First-principles data

ferroelectric Pca2_1 HfO2(001) film sandwiched between Zr-terminated ZrN(111) electrodes under short-circuit conditions, monodomain film of 8 cation layers, rocksalt ZrN electrodes strained to the film lattice, sharp interfaces, P relative to cubic fluorite by r2SCAN+rVV10 (remark: not checked against measurements; the electrode is strained by up to 6.9%) => zero-field out-of-plane polarisation of the structure at the film centre, referenced to the cubic fluorite phase 50.4 μC cm⁻², electric displacement field at the center of the film 49.0 μC cm⁻², εzz at the film center (relative to bulk at the same in-plane lattice) 0.1 %
short-circuited Al(001)/BaTiO3(001)/Al(001) capacitor with a tetragonal P4mm film, 17 cation planes thick, ending in TiO2, fcc Al strained to fit the film, abrupt single-domain model by r2SCAN+rVV10 (remark: not checked against measurements; carriers spilled into the film in r2SCAN+rVV10, so barriers and fields reflect a pinned band edge, not the interface) => polarization perpendicular to the film for the geometry of its central layers, taken at zero electric field 29.7 μC cm⁻², electric displacement field at the center of the film 29.7 μC cm⁻²
zero-bias MIM junction of FE Hf0.5Zr0.5O2(111) (Pca2_1) with Ru(0001) on both sides, 6 cation planes thick, ordered alloy, hcp Ru strained to fit the film, abrupt single-domain model, polarization counted from cubic fluorite, with Al in place of all the outermost cations and 1/2 O removed for each outermost cation at its top interface, polarized toward the top interface by r2SCAN+rVV10 (remark: not checked against measurements) => zero-field out-of-plane polarisation of the structure at the film centre, referenced to the cubic fluorite phase 30.9 μC cm⁻², electric displacement field at the center of the film 30.9 μC cm⁻², εzz at the film center (relative to bulk at the same in-plane lattice) 0.1 %, mean cation–anion relative polar displacement along the plane normal in the bulk 0.17 Å
capacitor stack at 0 V (film: wurtzite AlN (0001), both electrodes: Co (0001)), 8 cation planes thick, hcp Co strained to fit the film, abrupt single-domain model by r2SCAN+rVV10 (remark: not checked against measurements; an electrode reconstructed) => polarisation perpendicular to the film for its central atomic structure at E = 0, relative to the h-BN-like layered phase 135.7 μC cm⁻², electric displacement field at the center of the film 136.0 μC cm⁻², εzz at the film center (relative to bulk at the same in-plane lattice) 0.1 %
a shorted capacitor of polar (Pca21) Hf0.5Zr0.5O2 (001) between W(110) electrodes, 4 cation planes thick, ordered alloy, bcc W strained to fit the film, abrupt single-domain model, polarization counted from cubic fluorite by r2SCAN+rVV10 (remark: not checked against measurements; rough, as the film has no bulk-like middle) => zero-field out-of-plane polarisation of the structure at the film centre, referenced to the cubic fluorite phase 61.8 μC cm⁻², εzz at the film center (relative to bulk at the same in-plane lattice) -1.1 %
a shorted capacitor of wurtzite Al0.67Sc0.33N (0001) between B-ended TiB2(0001) electrodes, 8 cation planes thick, ordered alloy with zigzag chains of the rarer cation, AlB2-type TiB2 strained to fit the film, abrupt single-domain model by r2SCAN+rVV10 (remark: not checked against measurements; the electrode is strained by up to 6.8%; an electrode reconstructed) => polarisation perpendicular to the film for its central atomic structure at E = 0, relative to the h-BN-like layered phase 114.4 μC cm⁻², electric displacement field at the center of the film 118.6 μC cm⁻², εzz at the film center (relative to bulk at the same in-plane lattice) 1.0 %
shorted parallel-plate capacitor made of (0001)-oriented WZ GaN and (111)-oriented, titanium-terminated TiC electrodes, 8 cation layers thick, rock-salt TiC strained to match the film, abrupt interfaces, single domain by r2SCAN+rVV10 (remark: not checked against measurements; a band edge is near the Fermi level in r2SCAN+rVV10, so carriers may spill into the film) => polarisation perpendicular to the film for its central atomic structure at E = 0, relative to the h-BN-like layered phase 136.0 μC cm⁻², electric displacement field at the center of the film 138.7 μC cm⁻²
tetragonal PbTiO3(001) film (space group P4mm) between two short-circuited SrO-terminated SrRuO3(001) electrodes, single-domain TiO2-terminated slab at -3% biaxial misfit strain, 17 cation layers thick, cubic perovskite SrRuO3 constrained to the slab's in-plane lattice, abrupt contacts by r2SCAN+rVV10 (remark: not checked against measurements; carriers spilled into the film in r2SCAN+rVV10, so barriers and fields reflect a pinned band edge, not the interface) => polarization perpendicular to the film for the geometry of its central layers, taken at zero electric field 93.2 μC cm⁻²
a shorted capacitor of polar (Pca21) Hf0.5Zr0.5O2 (001) between Co-ended CoSi2(001) electrodes, 8 cation planes thick, ordered alloy, fluorite-type CoSi2 strained to fit the film, abrupt single-domain model, polarization counted from cubic fluorite by r2SCAN+rVV10 (remark: not checked against measurements; the electrode is strained by up to 5.1%) => zero-field out-of-plane polarisation of the structure at the film centre, referenced to the cubic fluorite phase 68.6 μC cm⁻², electric displacement field at the center of the film 71.8 μC cm⁻², εzz at the film center (relative to bulk at the same in-plane lattice) -0.5 %
short-circuited metal-insulator-metal stack (metal: Ni(110), insulator: wurtzite AlN(0001)), tFE = 8 cation layers, Ni (FCC) strained to match the FE, single domain, abrupt metal/FE interfaces by r2SCAN+rVV10 (remark: not checked against measurements) => polarisation perpendicular to the film for its central atomic structure at E = 0, relative to the h-BN-like layered phase 133.4 μC cm⁻², electric displacement field at the center of the film 131.8 μC cm⁻², εzz at the film center (relative to bulk at the same in-plane lattice) -0.1 %, mean cation–anion relative polar displacement along the plane normal in the bulk 0.59 Å
BaTiO3(001) thin-film capacitor (polar tetragonal P4mm phase) with Rh-terminated RhAl(001) electrodes at zero bias (short circuit), 17 cation layers, TiO2-terminated, CsCl-type RhAl strained to match the film, abrupt interfaces, single domain by r2SCAN+rVV10 (remark: not checked against measurements; the electrode is strained by up to 5.7%; carriers spilled into the film in r2SCAN+rVV10, so barriers and fields reflect a pinned band edge, not the interface) => polarization perpendicular to the film for the geometry of its central layers, taken at zero electric field 27.5 μC cm⁻², electric displacement field at the center of the film 26.7 μC cm⁻²
short-circuited Pd(001)/KNbO3(001)/Pd(001) capacitor with a tetragonal P4mm film, 16 cation planes thick, ending in NbO2 below and KO above, fcc Pd strained to fit the film, abrupt single-domain model, polarized toward the top interface by r2SCAN+rVV10 (remark: not checked against measurements; carriers spilled into the film in r2SCAN+rVV10, so barriers and fields reflect a pinned band edge, not the interface) => polarization perpendicular to the film for the geometry of its central layers, taken at zero electric field 41.2 μC cm⁻², electric displacement field at the center of the film 42.0 μC cm⁻²
a shorted capacitor of polar (Pca21) Hf0.5Zr0.5O2 (001) between Mo(110) electrodes, 8 cation planes thick, ordered alloy, bcc Mo strained to fit the film, abrupt single-domain model, polarization counted from cubic fluorite, with Ta in place of all the outermost cations and 1/2 O added for each outermost cation at its top interface, polarized toward the top interface by r2SCAN+rVV10 (remark: not checked against measurements) => zero-field out-of-plane polarisation of the structure at the film centre, referenced to the cubic fluorite phase 52.4 μC cm⁻², electric displacement field at the center of the film 51.4 μC cm⁻², εzz at the film center (relative to bulk at the same in-plane lattice) 0.0 %, mean cation–anion relative polar displacement along the plane normal in the bulk 0.29 Å
a shorted capacitor of polar (Pca21) Hf0.5Zr0.5O2 (001) between Ta-ended TaC(111) electrodes, 8 cation planes thick, ordered alloy, rock-salt TaC strained to fit the film, abrupt single-domain model, polarization counted from cubic fluorite by r2SCAN+rVV10 (remark: not checked against measurements) => zero-field out-of-plane polarisation of the structure at the film centre, referenced to the cubic fluorite phase 60.9 μC cm⁻², electric displacement field at the center of the film 62.4 μC cm⁻², εzz at the film center (relative to bulk at the same in-plane lattice) -0.3 %, mean cation–anion relative polar displacement along the plane normal in the bulk 0.29 Å
a shorted capacitor of wurtzite Al0.67Sc0.33N (0001) between Pt(111) electrodes, 8 cation planes thick, ordered alloy with zigzag chains of the rarer cation, fcc Pt strained to fit the film, abrupt single-domain model, with 2/3 N added for each outermost cation at its top interface, polarized away from the top interface by r2SCAN+rVV10 (remark: not checked against measurements; an electrode reconstructed) => polarisation perpendicular to the film for its central atomic structure at E = 0, relative to the h-BN-like layered phase 105.5 μC cm⁻², electric displacement field at the center of the film 104.9 μC cm⁻², εzz at the film center (relative to bulk at the same in-plane lattice) -0.1 %
tetragonal PbTiO3(001) film (space group P4mm) between two short-circuited IrO2-terminated SrIrO3(001) electrodes, tFE = 17 cation layers, PbO-terminated, cubic perovskite SrIrO3 strained to the FE lattice, sharp interfaces, single domain by r2SCAN+rVV10 (remark: not checked against measurements; a band edge is near the Fermi level in r2SCAN+rVV10, so carriers may spill into the film) => polarization perpendicular to the film for the geometry of its central layers, taken at zero electric field 75.7 μC cm⁻², electric displacement field at the center of the film 73.7 μC cm⁻²
ferroelectric Pca2_1 HfO2(001) film sandwiched between N-terminated NbN(111) electrodes under short-circuit conditions, monodomain film of 8 cation layers, rocksalt NbN electrodes strained to the film lattice, sharp interfaces, P relative to cubic fluorite by r2SCAN+rVV10 (remark: not checked against measurements; an electrode reconstructed) => zero-field out-of-plane polarisation of the structure at the film centre, referenced to the cubic fluorite phase 65.4 μC cm⁻², electric displacement field at the center of the film 68.0 μC cm⁻², εzz at the film center (relative to bulk at the same in-plane lattice) -0.6 %
ferroelectric Pca2_1 ZrO2(001) film sandwiched between Zr-terminated ZrN(111) electrodes under short-circuit conditions, monodomain film of 8 cation layers, rocksalt ZrN electrodes strained to the film lattice, sharp interfaces, P relative to cubic fluorite by r2SCAN+rVV10 (remark: not checked against measurements; the electrode is strained by up to 6.2%; a band edge is near the Fermi level in r2SCAN+rVV10, so carriers may spill into the film) => zero-field out-of-plane polarisation of the structure at the film centre, referenced to the cubic fluorite phase 47.8 μC cm⁻², electric displacement field at the center of the film 46.7 μC cm⁻²
tetragonal BaTiO3(001) film (space group P4mm) between two short-circuited LaO-terminated LaNiO3(001) electrodes, tFE = 17 cation layers, TiO2-terminated, cubic perovskite LaNiO3 strained to the FE lattice, sharp interfaces, single domain by r2SCAN+rVV10 (remark: not checked against measurements; carriers spilled into the film in r2SCAN+rVV10, so barriers and fields reflect a pinned band edge, not the interface) => polarization perpendicular to the film for the geometry of its central layers, taken at zero electric field 19.3 μC cm⁻², electric displacement field at the center of the film 18.2 μC cm⁻²
shorted parallel-plate capacitor made of (0001)-oriented WZ Al0.67Sc0.33N and (111)-oriented, tantalum-terminated TaN electrodes, 8 cation planes in the film, cation-ordered with zigzag chains of the minority species, lattice mismatch taken up by straining the rock-salt TaN, sharp-interface monodomain model by r2SCAN+rVV10 (remark: not checked against measurements; the electrode is strained by up to 5.4%; a band edge is near the Fermi level in r2SCAN+rVV10, so carriers may spill into the film) => polarisation perpendicular to the film for its central atomic structure at E = 0, relative to the h-BN-like layered phase 101.2 μC cm⁻², electric displacement field at the center of the film 99.0 μC cm⁻²
shorted parallel-plate capacitor made of (0001)-oriented WZ Al0.67Sc0.33N and (111)-oriented, titanium-terminated TiN electrodes, 8 cation planes thick, ordered alloy with zigzag chains of the rarer cation, rock-salt TiN strained to fit the film, abrupt single-domain model, with 1/3 N removed for each outermost cation at its top interface, polarized toward the top interface by r2SCAN+rVV10 (remark: not checked against measurements; the electrode is strained by up to 5.6%) => polarisation perpendicular to the film for its central atomic structure at E = 0, relative to the h-BN-like layered phase 106.5 μC cm⁻², electric displacement field at the center of the film 106.5 μC cm⁻², εzz at the film center (relative to bulk at the same in-plane lattice) 0.2 %
shorted capacitor of polar (Pca21) Hf0.5Zr0.5O2 (001) on Ti-ended TiN(111) and under W(110), 8 cation planes thick, ordered alloy, rock-salt TiN and bcc W strained to fit the film, abrupt single-domain model, polarization counted from cubic fluorite, polarized away from the top interface by r2SCAN+rVV10 (remark: not checked against measurements; the film became distorted at an interface) => zero-field out-of-plane polarisation of the structure at the film centre, referenced to the cubic fluorite phase 44.9 μC cm⁻², electric displacement field at the center of the film 42.6 μC cm⁻², εzz at the film center (relative to bulk at the same in-plane lattice) 0.3 %, mean cation–anion relative polar displacement along the plane normal in the bulk 0.29 Å
shorted parallel-plate capacitor made of (0001)-oriented WZ ZnO and (111)-oriented, silicon-terminated NiSi2 electrodes, film thickness 8 cation planes, fluorite NiSi2 electrodes strained to the film, sharp interfaces, single domain by r2SCAN+rVV10 (remark: not checked against measurements; carriers spilled into the film in r2SCAN+rVV10, so barriers and fields reflect a pinned band edge, not the interface) => polarisation perpendicular to the film for its central atomic structure at E = 0, relative to the h-BN-like layered phase 87.2 μC cm⁻², electric displacement field at the center of the film 88.9 μC cm⁻²
shorted HfO2 FeCAP (Pca21 phase, (001) orientation) with IrAl(110) on both sides, single-domain slab with 8 cation planes, IrAl in the CsCl structure strained to fit it, atomically abrupt interfaces, polarization measured from the cubic fluorite structure by r2SCAN+rVV10 (remark: not checked against measurements) => zero-field out-of-plane polarisation of the structure at the film centre, referenced to the cubic fluorite phase 56.4 μC cm⁻², εzz at the film center (relative to bulk at the same in-plane lattice) -0.2 %, mean cation–anion relative polar displacement along the plane normal in the bulk 0.29 Å
short-circuited MIM structure (insulator: wurtzite AlN(0001), electrodes: IrAl(110)), film thickness 8 cation planes, CsCl-structured IrAl strained in-plane to match the film, atomically sharp interfaces, single-domain state by r2SCAN+rVV10 (remark: not checked against measurements; the electrode is strained by up to 5.8%) => polarisation perpendicular to the film for its central atomic structure at E = 0, relative to the h-BN-like layered phase 135.3 μC cm⁻², εzz at the film center (relative to bulk at the same in-plane lattice) 0.0 %
a shorted capacitor of polar (Pca21) ZrO2 (111) between V-ended VN(111) electrodes, 6 cation planes thick, rock-salt VN strained to fit the film, abrupt single-domain model, polarization counted from cubic fluorite by r2SCAN+rVV10 (remark: not checked against measurements; the electrode is strained by up to 6.5%; an electrode reconstructed; the film became distorted at an interface) => zero-field out-of-plane polarisation of the structure at the film centre, referenced to the cubic fluorite phase 35.6 μC cm⁻², electric displacement field at the center of the film 36.7 μC cm⁻², εzz at the film center (relative to bulk at the same in-plane lattice) -0.1 %
a shorted capacitor of polar (Pca21) ZrO2 (001) between Ag(111) electrodes, 8 cation planes thick, fcc Ag strained to fit the film, abrupt single-domain model, polarization counted from cubic fluorite by r2SCAN+rVV10 (remark: not checked against measurements; the electrode is strained by up to 5.3%) => zero-field out-of-plane polarisation of the structure at the film centre, referenced to the cubic fluorite phase 54.1 μC cm⁻², electric displacement field at the center of the film 53.9 μC cm⁻², εzz at the film center (relative to bulk at the same in-plane lattice) -0.2 %
zero-bias (short-circuit) wurtzite Al0.67Sc0.33N(0001) capacitor with two RuO2-terminated SrRuO3(001) contacts, 8 cation planes thick, ordered alloy with zigzag chains of the rarer cation, cubic perovskite SrRuO3 strained to fit the film, single domain by r2SCAN+rVV10 (remark: not checked against measurements; the electrode is strained by up to 6.2%; an electrode reconstructed; an interface reacted; a band edge is near the Fermi level in r2SCAN+rVV10, so carriers may spill into the film) => polarisation perpendicular to the film for its central atomic structure at E = 0, relative to the h-BN-like layered phase 94.9 μC cm⁻², electric displacement field at the center of the film 91.1 μC cm⁻²
short-circuited metal-insulator-metal stack (metal: Al(111), insulator: wurtzite Al0.67Sc0.33N(0001)), 8 cation planes thick, ordered alloy with zigzag chains of the rarer cation, fcc Al strained to fit the film, abrupt single-domain model, with 1/3 H added for each outermost cation at its top interface, polarized away from the top interface by r2SCAN+rVV10 (remark: not checked against measurements; an electrode reconstructed) => polarisation perpendicular to the film for its central atomic structure at E = 0, relative to the h-BN-like layered phase 107.6 μC cm⁻², electric displacement field at the center of the film 108.1 μC cm⁻², εzz at the film center (relative to bulk at the same in-plane lattice) 0.1 %
short-circuited Cu(001)/PbZr0.5Ti0.5O3(001)/Cu(001) capacitor with a tetragonal P4mm film, 17 cation planes thick, ending in PbO, ordered alloy, fcc Cu strained to fit the film, single domain by r2SCAN+rVV10 (remark: not checked against measurements; an interface reacted) => polarization perpendicular to the film for the geometry of its central layers, taken at zero electric field 84.7 μC cm⁻², electric displacement field at the center of the film 84.6 μC cm⁻², εzz at the film center (relative to bulk at the same in-plane lattice) 0.1 %
shorted capacitor of monoclinic (P21/c) ZrO2 (001) between Si-ended CoSi2(001) electrodes, 8 cation planes thick, clamped to the polar phase's lattice, twofold axis a along the polar phase's long axis, fluorite-type CoSi2 strained to fit the film, abrupt single-domain model by r2SCAN+rVV10 (remark: not checked against measurements) => zero-field out-of-plane polarisation of the structure at the film centre, referenced to the cubic fluorite phase 0.1 μC cm⁻², electric displacement field at the center of the film 0.1 μC cm⁻², εzz at the film center (relative to bulk at the same in-plane lattice) 1.3 %
short-circuited MIM structure (insulator: wurtzite GaN(0001), electrodes: WSi2(110)), 8 cation planes thick, tetragonal WSi2 strained to fit the film, abrupt single-domain model by r2SCAN+rVV10 (remark: not checked against measurements; the electrode is strained by up to 6.1%; an electrode reconstructed) => polarisation perpendicular to the film for its central atomic structure at E = 0, relative to the h-BN-like layered phase 135.8 μC cm⁻², electric displacement field at the center of the film 138.4 μC cm⁻², εzz at the film center (relative to bulk at the same in-plane lattice) 0.0 %